Simulation summary

- monoclinic Ga₂O₃, S incorporated on the O sublattice, three-coordinated O site next to two octahedral Ga, defect charge +2, S relaxed away from the ideal site, carrier scattering omitted, defect concentration 1×10²⁰ cm⁻³, average over directions: PBEsol (partly with r²SCAN force constants) + T-matrix and Boltzmann transport (remark: the same calculation in r2SCAN missed its lab check on dopants that give free carriers; the defect's scattering is probably a little low) lattice thermal conductivity at 300 K (free paths limited by boundaries to 20 nm) 4.80 W/(m K), lattice thermal conductivity at 300 K (free paths limited by boundaries to 100 nm) 7.37 W/(m K), lattice thermal conductivity at 300 K (free paths limited by boundaries to 1000 nm) 11.0 W/(m K)
- V_O with 2 N substituting for 2 adjacent O, near the amorphous HfO₂/amorphous SiO₂ interface, depth in a-HfO₂ = 1.2 Å, relative to interface 1: TASK (remark: one site in one model; a metastable level in HSE06; involves a charge at which two N have bonded as N2 or its anion; the defect moves or rebonds away from this site; a nearby site is lower; a lower state of another sort isn't counted; includes a wider rearrangement of the stack; an unsure charge correction; the same calculation in HSE06 missed its lab check) transition level above valence band of amorphous HfO2 (+5/+4) 1.95 eV